Calculations on MgCdHg2S4 [R3m] with PET-MAD-S 1.6+D3(BJ) (machine-learned potential) yield a Voigt–Reuss–Hill shear modulus of 13.54 GPa, a Young's modulus (Voigt–Reuss–Hill average) of 37.71 GPa, a C11 of 81.68 GPa, a C12 of 50.20 GPa, a C13 of 44.00 GPa and a C33 of 89.16 GPa.

Calculations on SnHf3S7Se [P3m1, trigonal] with MACE-MPA-0+D3(BJ) (machine-learned potential) yield a Voigt–Reuss–Hill shear modulus of 23.18 GPa, a Young's modulus (Voigt–Reuss–Hill average) of 56.37 GPa, a C11 of 139.9 GPa, a C12 of 31.51 GPa, a C13 of 4.21 GPa and a C33 of 28.65 GPa.

With MACE-MPA-0 (machine-learned potential), we obtain for NbW5Ta [Fmm2, orthorhombic] a Voigt–Reuss–Hill shear modulus of 120.7 GPa, a Young's modulus (Voigt–Reuss–Hill average) of 322.4 GPa, a Hill-averaged Poisson ratio of 0.336, a longitudinal sound velocity vl (polycrystalline) of 5.354 km s⁻¹, a transverse acoustic velocity vT in polycrystalline form of 2.663 km s⁻¹ and a Debye temperature ΘD from the average sound velocity of 348.6 K.

With DFT (PBEsol), we obtain for Cd2Sr3P4 [C2/m, monoclinic] a Voigt–Reuss–Hill shear modulus of 33.32 GPa, a Young's modulus (Voigt–Reuss–Hill average) of 83.15 GPa, a Hill-averaged Poisson ratio of 0.248, a longitudinal sound velocity vl (polycrystalline) of 4.596 km s⁻¹, a transverse acoustic velocity vT in polycrystalline form of 2.662 km s⁻¹ and a Debye temperature ΘD from the average sound velocity of 304.9 K.

Calculations on PdTa [P4/nmm, tetragonal] with EAM (force field) (remark: doubtful: it relaxed to a cell whose proportions differ from the given one's by over 8%) yield a Voigt–Reuss–Hill shear modulus of 45.59 GPa, a Young's modulus (Voigt–Reuss–Hill average) of 125.4 GPa, a C11 of 192.2 GPa, a C12 of 154.2 GPa, a C13 of 156.9 GPa and a C33 of 190.9 GPa.

With PET-OMat-S (machine-learned potential), we obtain for ordered In0.5Ga0.5Se [P4/mmm, tetragonal] a Voigt–Reuss–Hill shear modulus of 16.98 GPa, a Young's modulus (Voigt–Reuss–Hill average) of 46.05 GPa, a C11 of 79.64 GPa, a C12 of 33.98 GPa, a C13 of 45.60 GPa and a C33 of 69.39 GPa.

Calculations on B2AsSb [R3m, rhombohedral] (on the lattice of B2PSb) with PET-OMAD-S (machine-learned potential) yield a Voigt–Reuss–Hill shear modulus of 89.70 GPa, a Young's modulus (Voigt–Reuss–Hill average) of 225.3 GPa, a C11 of 283.4 GPa, a C12 of 94.64 GPa, a C13 of 77.10 GPa and a C33 of 321.8 GPa.

Calculations on ordered W0.625Mo0.375 [P4/mmm, tetragonal] with EAM (force field) yield a Voigt–Reuss–Hill shear modulus of 142.3 GPa, a Young's modulus (Voigt–Reuss–Hill average) of 366.9 GPa, a C11 of 485.2 GPa, a C12 of 191.0 GPa, a C13 of 192.2 GPa and a C33 of 487.8 GPa.